- neutral Li atom interacting with a neutral Na atom in vacuum, CM-frame energies, classical scattering off the repulsive wall of the lowest electronic state found: scalar-relativistic LDA (remark: not checked against measurements) transport cross section at 100 eV 1.22 Å², transport cross section at 300 eV 0.529 Å², transport cross section at 1000 eV 0.166 Å², transport cross section at 3000 eV 0.0505 Å²
- aqueous cleavage of the Hf-O bond of Hf(OH)3-OAl(OH)2(H2O) (a cluster model of doped or mixed HfO2) by H2O2 (keeping its O-O bond), 3 additional explicit waters, etchant concentration 1 mol/L, via initial coordination of the entering group to the metal: ωB97M-V/SMD//B3LYP-D4 (remark: this method missed its lab check; includes the metal's uptake of water; the metal may hold too few waters; forms with a further bridge, which can be much lower, were left out) electronic energy of the third intermediate relative to the separated reactants (with the bond whole and a new group other than water on the metal) -170.3 kJ/mol, ΔE_el(separated reactants → TS4, Hf–O scission) -110.0 kJ mol⁻¹, relative electronic energy of the product complex (separated reactants set to zero) -126.9 kJ mol⁻¹
- surface reaction Al(CH3)ClI_ads → Al(CH3)Cl_ads + I_ads on Al3Sc(111), Al/Sc termination: rev-vdW-DF2 (remark: this method puts whole depositions too far uphill) ΔE of reaction with adsorbates at infinite separation -0.15 eV
- gas-phase reaction TiHI3 → TiI2 + HI: ωB97M-V//PBE0-D3(BJ) (remark: not checked against measurements; the functionals disagree widely; spin-contaminated; the products need a change of spin) one-step activation enthalpy at 298 K 159.2 kJ mol⁻¹, Gibbs free energy of activation at 298 K and 1 bar (one step) 151 kJ mol⁻¹, Gibbs free energy of activation at 500 K and 1 bar (one step) 146 kJ mol⁻¹, Gibbs free energy of activation at 700 K and 1 bar (one step) 142 kJ mol⁻¹